Simulation summary

free-standing (101) slab of tetragonal (P42/nmc) HfO2 with 6 cation layers, indexed on a 3.6 × 3.6 × 5.2 Å cell, bare, doped with 1 Al for Hf and 1 interstitial H per 45 Å² cell, dopants in the second cation layer by PBEsol on r2SCAN+rVV10 geometries (remark: not checked against measurements; the doped film is only metastable) => solution energy E_sol of Al from corundum and H2O, with release of monoclinic HfO2 0.610 eV per Al, doping-induced change in the vacuum level difference (dopant-side surface minus opposite surface) -0.21 eV